Simulation summary

| compound | symmetry | theory | ΔH<sub>f</sub> [eV per atom] |
|---|---|---|---|
| Al<sub>6</sub>CoIr<sub>5</sub>Ta<sub>4</sub> | #121 | GGA-PBEsol | -0.44 |